Calculated properties

When Ga3Br5 (Pmmn) is calculated with r²SCAN+rVV10, the net moment is 0.00 μB per atom.

We ran DFT (r2SCAN) on monoclinic Ba<sub>5</sub>Zr<sub>2</sub>P<sub>3</sub> (barium zirconium phosphide) (Pc) (remark: the magnetic order is undecided) and found that its net moment is 0.09 μB per atom.